{"formula": "V2Fe", "sg": "P-3m1", "xc": "LDA", "volume [Å³ per atom]": 11.4}
{"formula": "spinel tin nitride", "xc": "TM", "computed E_g^dir [eV]": 0.593, "measured": "band gap = 1.55 eV (γ, spinel)"}
{"formula": "WPt2Co", "sg": "Cmmm", "xc": "PBEsol", "magnetization M [μ_B/atom]": 0.55}
{"formula": "ordered Rb1.25Na0.75S", "sg": "Pm, no. 6", "xc": "r2SCAN", "reciprocal of the direction-averaged inverse hole effective mass [m_0]": 2.406}
{"formula": "Pt3Se4Te2", "sg": "P3m1, no. 156", "xc": "HSE06+D3(BJ)", "bulk modulus K [GPa]": 86}
{"formula": "Ti3S3Se2Te", "sg": "P3m1, no. 156", "case": "constrained to the Mo3S3Se2Te lattice", "xc": "rVV10", "average nearest-neighbor distance ⟨d_NN⟩ [angstrom]": 2.513, "average Ti-site bond length (6 nearest neighbors) [angstrom]": 2.540}
{"formula": "ordered Mg0.75Zn0.25O", "sg": "C2/m, no. 12", "case": "under biaxial strain of +1.5% in the (100) plane", "xc": "HSE06+BSE", "589 nm refractive index with excitonic contributions included": 1.924}
{"formula": "ordered W0.5Mo0.5Al", "sg": "Pmmm, no. 47", "xc": "HSEsol", "remark": "doubtful", "Fermi-surface average of v_F [10⁵ m/s]": 9.306}
{"formula": "Cs2LiAuF6", "sg": "I4/mmm", "case": "+6.75% shear strain between [110] and [001]", "xc": "PBEsol", "min. optical phonon freq. at Γ (imag. as negative) [1/cm]": 50.98, "average high-frequency dielectric constant": 2.768, "n_∞ (orientational average)": 1.664}
{"formula": "MgInAlO4", "sg": "R3m, no. 160", "case": "+1% strain applied along the [0001] axis", "xc": "PBEsol0", "computed energy band gap [eV]": 4.91}
{"formula": "Y2SiMoO8", "sg": "I-4, no. 82", "xc": "r2SCAN", "remark": "without LO-TO splitting", "top zone-centre optical mode [1/cm]": 896}
{"formula": "CaPbHf2O6", "sg": "Imm2, no. 44", "xc": "LDA", "E_f [eV atom⁻¹]": -3.27}
{"formula": "ordered BeCdSe1.5Te0.5", "sg": "Pm, no. 6", "xc": "SG4", "remark": "without LO-TO splitting", "top zone-centre optical mode [1/cm]": 489}
{"formula": "TiRe2Mo", "sg": "Fm-3m, no. 225", "xc": "WC", "volume [Å³ per atom]": 15.0}
{"formula": "Li2NaAuO", "sg": "P4/mmm, no. 123", "xc": "vdW-DF3-opt2", "remark": "doubtful; without LO-TO splitting", "top zone-centre optical mode [1/cm]": 449}
{"formula": "Ca3NF3", "sg": "P2_1/m, no. 11", "xc": "GLLB-SC", "computed E_g^dir [eV]": 5.396}